compound, space group, theory, result
Zn5Ti2Ge, Pbam, r2SCAN meta-GGA, interband contribution to ε2 at 0.5 eV 46; interband contribution to ε2 at 0.75 eV 32; interband contribution to ε2 at 1 eV 27; interband contribution to ε2 at 1.25 eV 19; interband contribution to ε2 at 1.5 eV 18; interband contribution to ε2 at 2 eV 19
Co2MgSi, P4/mmm, r2SCAN meta-GGA, interband contribution to ε2 at 0.5 eV 15; interband contribution to ε2 at 0.75 eV 21; interband contribution to ε2 at 1 eV 26; interband contribution to ε2 at 1.25 eV 29; interband contribution to ε2 at 1.5 eV 26; interband contribution to ε2 at 2 eV 22
AlZn2LaSi, Imm2, r2SCAN meta-GGA, interband contribution to ε2 at 3 eV 18; interband contribution to ε2 at 5 eV 7.3
Zn5Cu2Sc, Immm, r2SCAN meta-GGA, interband contribution to ε2 at 3 eV 15; interband contribution to ε2 at 5 eV 4.8
In2CoLa6C, R-3, r2SCAN meta-GGA, interband contribution to ε2 at 3 eV 12; interband contribution to ε2 at 5 eV 6.5
Ga2Ni6N, P4/mmm, r2SCAN meta-GGA, interband contribution to ε2 at 3 eV 10; interband contribution to ε2 at 5 eV 11
Au2K3, Immm, r2SCAN meta-GGA, interband contribution to ε2 at 0.5 eV 6.7; interband contribution to ε2 at 0.75 eV 8.2; interband contribution to ε2 at 1 eV 6.9; interband contribution to ε2 at 1.25 eV 5.1; interband contribution to ε2 at 1.5 eV 4.0; interband contribution to ε2 at 2 eV 4.8
Co3Fe4, R3m, r2SCAN meta-GGA, interband contribution to ε2 at 3 eV 16; interband contribution to ε2 at 5 eV 5.6
GaTi4MgN2, P-6m2, r2SCAN meta-GGA, interband contribution to ε2 at 3 eV 12; interband contribution to ε2 at 5 eV 11
Zn4Sc3Ge4, C2/m, r2SCAN meta-GGA, interband contribution to ε2 at 0.5 eV 56; interband contribution to ε2 at 0.75 eV 43; interband contribution to ε2 at 1 eV 36; interband contribution to ε2 at 1.25 eV 33; interband contribution to ε2 at 1.5 eV 26; interband contribution to ε2 at 2 eV 21
Sc2RuGa8, P4/mmm, r2SCAN meta-GGA, interband contribution to ε2 at 0.5 eV 52; interband contribution to ε2 at 0.75 eV 52; interband contribution to ε2 at 1 eV 42; interband contribution to ε2 at 1.25 eV 35; interband contribution to ε2 at 1.5 eV 27; interband contribution to ε2 at 2 eV 31
Ti2HfC, R-3m, r2SCAN meta-GGA, interband contribution to ε2 at 3 eV 14; interband contribution to ε2 at 5 eV 6.6
Ga7Ir2Y3, Cmmm, r2SCAN meta-GGA, interband contribution to ε2 at 3 eV 8.2; interband contribution to ε2 at 5 eV 9.5
La2MgZn5, Cmcm, r2SCAN meta-GGA, interband contribution to ε2 at 0.5 eV 104; interband contribution to ε2 at 0.75 eV 62; interband contribution to ε2 at 1 eV 42; interband contribution to ε2 at 1.25 eV 33; interband contribution to ε2 at 1.5 eV 23; interband contribution to ε2 at 2 eV 19
Ir2NbHfLa, I-4m2, r2SCAN meta-GGA, interband contribution to ε2 at 0.5 eV 37; interband contribution to ε2 at 0.75 eV 31; interband contribution to ε2 at 1 eV 25; interband contribution to ε2 at 1.25 eV 23; interband contribution to ε2 at 1.5 eV 21; interband contribution to ε2 at 2 eV 23
HgAg2GeTe2S2, Fmm2, r2SCAN+rVV10, interband contribution to ε2 at 3 eV 6.0; interband contribution to ε2 at 5 eV 7.7